First-principles data

PBE+D3(BJ) predicts that a two-dimensional crystal of Y2BNBr2 in Cm (2 layers) has a ⟨dNN⟩ of 2.191 Å, a thickness d from the bottommost to the topmost atom of 16.63 Å and a mean interlayer spacing ⟨d⟩ of 9.880 Å.